Simulation summary

crystal & space group & theory & VB1–VB2 splitting [eV] \\
\hline
TaCaBO$_5$ & C2/c & DFT-r2SCAN & 0.00 \\
Pt$_2$NiMgO$_6$ & Cmmm & r²SCAN+U & 0.21 \\
C$_5$H$_5$NS & P2$_1$/c & r²SCAN+rVV10 & 0.00 \\
RhSbSe$_3$ & Pnma & DFT-r2SCAN & 0.09 \\